Calculated properties

- CoTi2Ge2(100) surface in No. 127, 6.1 Å film: DFT-PBEsol work function Φ 4.16 eV
- Y4C2Te, (11-20) slab, about 7 Å thick (on the ordered crystal's own axes), with Se for the outermost Te: DFT-PBEsol average nearest-neighbour interatomic distance 2.384 Å, out-of-plane distance between the outermost atoms 6.037 Å, shortest interatomic distance between a substituted site and the remainder of the film 2.952 Å
- RbMgCrF6(11-20) surface in No. 149, 10.5 Å film: DFT-r2SCAN net magnetization 0.33 μB/atom
- CsRbCaCl4 in No. 107: PET-MAD-S 1.6 (machine-learned potential) elastic constant C44 4.87 GPa, ν_VRH 0.300, polycrystalline longitudinal elastic wave velocity vl 3.383 km/s, aggregate shear-wave velocity VS 1.809 km/s, ΘD (elastic) 184.5 K
- AuAsTe(001) surface in No. 12, 6.6 Å film: r2SCAN+D3(BJ) calculated Eg (direct) 1.251 eV
- HgZn4SeTe4(11-20) surface in No. 160, 6.4 Å film: DFT-HSE06 surface energy σ 0.23 J m-2
- MgCdZn2O4(100) surface in No. 119, 11.1 Å film: DFT-PBEsol surface energy σ 0.64 J m-2
- Y3TaPt12 in P4/mmm, neutral Ta-on-Y antisite (site 2 of 2), 32-atom cell: r2SCAN+SOC DOS within ~0.4 eV of EF 0.332 states/eV per atom